Computed values

## BaSr2Zn (P4/mmm), (110) surface, 8.4 Å film
r2SCAN+SOC results
remark: doubtful
density of states within about 0.2 eV of the Fermi level: 1.139 states/eV per atom